Calculated properties

With PBEsol, we obtain for O replacing F (O(F)) (site 1 of 3) in monoclinic PdCaF5 (C2/c) (O doping level: 10%) a calculated largest eigenvalue gap in the neighborhood of the Fermi level of 2.704 eV and a calculated E_gap (HOMO-LUMO) of 0.196 eV.

With vdW-DF3-opt2, we obtain for neutral H at an interstitial site (H(i)) in hexagonal Zr4C3P (P63/mmc) (supercell of 48 atoms) an electronic DOS in a window of about ±0.4 eV centered on the Fermi energy of 0.221 states/eV per atom.

With PBEsol, we obtain for cubic CrKCs2Br6(110) surface (Fm-3m) (11.8 Å thick layer) a calculated band gap of 1.07 eV.

Calculations on a neutral vacant Ga site (Va(Ga)) in tetragonal GaSrSi (I41md) (pure-element reservoirs, 30-atom supercell) with AM05 (remark: doubtful: it includes the strain energy of another functional's geometry) yield a formation energy E_f of 1.17 eV.

With vdW-DF2, we obtain for the (001) surface of Ni2Cu (I41/amd) (10.5 Å film) (remark: doubtful: it includes the strain energy of another functional's geometry) a surface energy σ of 1.59 J/m2.

With r2SCAN+SOC, we obtain for trigonal TaZr3C2 (P-3m1) a calculated band gap of 0.00 eV.

With r2SCAN, we obtain for Pt replacing Ga (Pt(Ga)) (3-fold site) in tetragonal Ga3Fe (P42/mnm) (Pt doping level: 4.17%) (remark: doubtful) a unit-cell parameter a of 6.155 Å, a unit-cell parameter c of 6.652 Å, a ⟨d⟩ from the doped site to its 3 NNs of 2.588 Å and a change in cell volume per atom of 1.383 %.

With PET-OMat-S (machine-learned potential), we obtain for S replacing Cl (S(Cl)) (site 2 of 2) in rhombohedral In2YRbCl6 (R3) (on 1 of 24 sublattice sites) a substitutional energy of 2.10 eV.

With PBEsol, we obtain for the (110) surface of FeIr2Ni8 (C2/m) (10.3 Å film) an electronic DOS in a window of about ±0.2 eV centered on the Fermi energy of 1.486 states/eV per atom, a near-E_F spin polarization of -26.27 % and a maximum local spin moment of 2.934 Bohr magnetons.

Calculations on the (10-10) surface of In2AlAs3 (P-3m1) (13.6 Å film) with PBEsol yield a work function Φ of 4.43 eV.

With HISS, we obtain for orthorhombic Co2TaB4(001) surface (Immm) (6.2 Å thick layer) (remark: doubtful: it includes the strain energy of another functional's geometry) a surface energy σ of 3.28 J/m2.

Calculations on CdHgSeTe (Pmc21) with HSE06 yield a formation energy per atom of -0.48 eV atom⁻¹.

Calculations on monoclinic Hg5Se3Te2 (Cm) with r2SCAN yield a unit-cell parameter a of 7.757 Å, a lattice parameter b of 22.42 Å and a unit-cell parameter c of 4.481 Å.

Calculations on tetragonal Al3Ni2Ta (P4/mmm) with PBEsol+DMFT yield a largest local d moment surviving at long times in the paramagnet of 0.041 Bohr magnetons, an instantaneous d-shell moment (maximum over sites) of 0.924 Bohr magnetons and a ratio of the quasiparticle effective mass to the band mass of 1.097.

Calculations on a sheet of CaHI (P4/nmm) (2 layers) with r2SCAN+D3(BJ) yield a calculated direct band gap of 4.227 eV.

With mBEEF, we obtain for Zr4PtGa (I422) an electronic DOS in a window of about ±0.2 eV centered on the Fermi energy of 1.047 states/eV per atom.

Calculations on Hf2ZrSn2Se10 (P-3m1) with r2SCAN+rVV10 yield a calculated largest eigenvalue gap in the neighborhood of the Fermi level of 0.695 eV and a calculated E_gap (HOMO-LUMO) of 0.695 eV.

Calculations on rhombohedral CuPtBa2 (R3m) with r2SCAN yield a formation energy per atom of -0.49 eV atom⁻¹.

Calculations on a neutral vacant Mo site (Va(Mo)) (site 2 of 3) in a sheet of Mo3NbS8 (supercell of 36 atoms) with PBEsol yield a work function Φ of 5.84 eV.

Calculations on tetragonal GaAgMg2Se4(100) surface (I-42m) (11.9 Å thick layer) with r2SCAN yield an E_vac − E_CBM of 4.67 eV.

Calculations on rhombohedral NiAgTe2 (R-3m) with r2SCAN+rVV10 yield an electronic DOS in a window of about ±0.4 eV centered on the Fermi energy of 0.527 states/eV per atom.

Calculations on the (100) surface of V2AgO6 (P-1) (10.4 Å film) with HISS yield a maximum local spin moment of 0.603 Bohr magnetons.

Calculations on Fe replacing Ir (Fe(Ir)) in cubic NiIrScMg (F-43m) (on 1 of 8 sublattice sites) with N12 (remark: doubtful: it includes the strain energy of another functional's geometry) yield a substitutional energy of 1.92 eV.

With r2SCAN, we obtain for a neutral vacant Nb site (Va(Nb)) (next to 14 Nb) in tetragonal Au2Nb5 (I4/mmm) (supercell of 35 atoms) an electronic DOS in a window of about ±0.4 eV centered on the Fermi energy of 0.915 states/eV per atom.